We ran GGA-PBEsol on the band of the O-H stretch of weakly hydrogen-bonded OH bonded to Si (the higher in wavenumber of 2 such; 2 modes per cell) at the reacting site before the step O-H* + GaMe3 → O-GaMe2* + CH4 on α-cristobalite SiO₂(101) surface with 4.9 single silanol groups per nm² (1.6 nm² surface cell) (remark: such values missed their lab check in r2SCAN+rVV10) and found that its harmonic freq. (intensity-weighted avg.) is 3588 1/cm.